Computed values

lattice diffusion of Si in fcc Ir | GGA-PBEsol (remark: the same calculation in r2SCAN missed its lab check) | migration barrier of the pair of substitutional Si and a vacancy on Ir sites: 1.87 eV